1. LaNbO4 (I41/a), +0.8% biaxial strain in the (001) plane: r2SCAN strain normal to the (001) plane -0.693 %
2. LaYInCd (F-43m): HSE06 elastic constant C44 47.73 GPa, Poisson's ratio (Hill average) 0.267, longitudinal speed of sound in a polycrystal 3.791 km/s, transverse speed of sound in a polycrystal 2.139 km/s, elastic Debye temperature 231.3 K
3. LuScSi2O7 (C2): HSE06+BSE (remark: doubtful) binding energy of the lowest direct exciton 1.263 eV, energy of the lowest bright exciton 5.566 eV, refractive index at 589 nm with excitons 1.869
4. Pb6S2TeSe3 (Amm2): r2SCAN hole mass (harmonic mean over directions) 0.199 m_e
5. Sr3La4O9 (R32): LDA electron effective mass 0.49 electron masses
6. K4Na2AsP (P-6m2): PBEsol elastic constant C13 8.75 GPa, elastic constant C33 29.89 GPa, elastic constant C44 10.09 GPa, Poisson's ratio (Hill average) 0.239, longitudinal speed of sound in a polycrystal 3.972 km/s, transverse speed of sound in a polycrystal 2.326 km/s
7. SrSn3S4 (R-3m): r2SCAN hole mass (harmonic mean over directions) 0.181 m_e
8. K2CdSiS4 (I-42m): PBEsol electron effective mass 0.33 electron masses